Computed values

DFT-r2SCAN gives a Ga atom (neighbours O at 1.82, 1.86, 1.86 and 1.86 Å; nearest metal Zn at 2.97 Å; 4.38 Å from the defect) at an O vacancy (charge +1; the missing O was bonded to 2 In and 1 Zn; nearest metals Zn at 1.9 Å, In at 2.2 Å, In at 2.5 Å, Zn at 2.8 Å and Zn at 3.1 Å) in InGaZnO4 (amorphous, quench rate = 270 K/ps) (remark: a learned potential made the glass; this form is never the stable one in HSE06) a site-projected s spin magnetisation (PAW sphere) of 0.002 electrons, a np↑ − np↓ within the atomic PAW sphere of 0.002 electrons and a d contribution to the atomic spin moment inside the PAW sphere of 0.002 electrons.